Simulation summary

| Compound | Space group | System | Functional | Strain energy Es [meV/atom] | Mean in-plane normal stress in the tension-positive convention [GPa] |
|---|---|---|---|---|---|
| low cristobalite (SiO2) | - | +1% isotropic strain within the (100) plane | non-SCC DFTB (tight binding) | 0.397 | 0.476 |
| Pb2SSe | P4/mmm | +1.2% biaxial strain in the (110) plane | PET-OMat-S (machine-learned potential) | 3.203 | 1.443 |